With HSE06 at r2SCAN's lattice, we obtain for As on Te's site next to Cl on Te's site in zinc-blende CdTe (F-43m) (charge 0, Cs symmetry) (remark: the structure may be metastable in r2SCAN) a ⟨d(Cl–Cd)⟩ (defect Cl, 3 neighbors, 64-site cell, 1 k-point) of 2.795 Å.